- phosphosilicate glass with one P to eight Si (modelled as Si32P4O74), one CH4 molecule, at one cell's bottleneck, in a ring of 9 Si, 1 P and 10 O atoms, centred 2.12 Å from the nearest atom of the undisturbed glass, closest contact H to O 2.07 Å: rev-vdW-DF2 on r2SCAN+rVV10 geometries (remark: not checked against measurements; the glass is a bond-switching model) permeation energy barrier ΔE_perm (top of the easiest pathway through the glass, with the free gas as zero) 1.42 eV, activation energy for diffusion, from the most stable site to the top of the easiest path through the glass 1.76 eV